Crystal  Symmetry  System  Method  Highest single-atom vibrational wavenumber with all other atoms frozen [cm^-1]  Einstein wavenumber along the intermediate principal axis (all other atoms fixed) [cm^-1]  Single-atom vibrational frequency in the softest direction with all other atoms frozen [cm^-1]
4H-SiC  P63mc  Cl on C's site next to interstitial H, 4H polytype, charge 0, Cs symmetry, atom: the defect's H, with 1 Si as neighbours  DFT (r2SCAN)  2212  1384  1378